Computed values

1. Cl dopant at the O site of amorphous In-Ga-O with cation ratio In:Ga = 1:2: HSE06 hybrid DFT (remark: a learned potential made the glass; not checked against measurements; a lower hop is often missed; one hop doesn't show how mobile it is) standard deviation across sites of the lowest single-hop activation energy of Cl, charge +1 0.81 eV
2. interstitial oxygen in amorphous indium gallium zinc oxide (In:Ga:Zn = 2:1:1): HISS (remark: a learned potential made the glass; not checked against measurements; it may sooner change its charge at most sites; a lower hop is often missed) standard deviation over sites of the lowest single-hop barrier (charge -2, the spare oxide ion moves on) 0.36 eV, standard deviation over sites of the lowest single-hop barrier (charge 0, the O-O bond passes to another pair of O) 0.28 eV
3. F dopant at the O site of amorphous Ga-Zn-O with cation ratio Ga:Zn = 1:5: HISS (remark: a learned potential made the glass; not checked against measurements; a lower hop is often missed; one hop doesn't show how mobile it is) standard deviation across sites of the lowest single-hop activation energy of F, charge +1 0.46 eV
4. chlorine incorporated in place of oxygen in an amorphous oxide of In, Ga and Zn in the atomic ratio 1:3:2: HSE06 hybrid DFT (remark: a learned potential made the glass; not checked against measurements; a lower hop is often missed; one hop doesn't show how mobile it is) standard deviation across sites of the lowest single-hop activation energy of Cl, charge +1 0.70 eV
5. H interstitial in an amorphous In-Ta mixed oxide (In:Ta = 5:1 by moles of metal): r2SCAN meta-GGA (remark: a learned potential made the glass; not checked against measurements) site-to-site standard deviation of the minimum single-hop proton migration barrier to another O, q = +1 0.25 eV
6. interstitial O in amorphous InGaZnO4 of low density (5.53 g/cm³): DD-PBE0 (remark: a learned potential made the glass; not checked against measurements; it may sooner change its charge at most sites; a lower hop is often missed) standard deviation over sites of the lowest single-hop barrier (charge 0, the O-O bond passes to another pair of O) 0.22 eV